Formula	Space group	Case	Theory	Remark	Result
Mo1 P1	P-6m2	free-standing 1.12 nm thick (10-10) film, 8 atomic layers, unlike faces with the top one P-terminated, with 9.7 Cl atoms/nm² adsorbed in an ordered layer on the top face	PBEsol on rescaled r2SCAN geometries	this method missed its lab check on elements' work functions	work function Φ averaged over both faces 4.65 eV
a-SiO2 with OH coverage of 4.1 nm⁻²	-	Mo atom (in a molecule with no bond to the surface; bonded to 12 C) of intact adsorbed Mo(C6H6)2, coverage 0.69 per nm²	r2SCAN on r2SCAN+rVV10 geometries	one small patch, and a learned potential made the glass; the surface is metastable, as it has a lower form	Bader atomic charge q(Mo) in the electronic ground state 0.93 e; Bader charge of Mo with the core hole (hole charge included) 0.77 e; number of electrons gained by the adsorbate on core-hole formation from Bader analysis, which overestimates the charge transfer 0.08